First-principles data

| Crystal | Space group | Functional | Remark | Highest phonon wavenumber at q = 0 (without LO–TO splitting) [1/cm] |
|---|---|---|---|---|
| VMnZn | I4mm, tetragonal | MACE-MPA-0 (machine-learned potential) | without LO-TO splitting | 270 |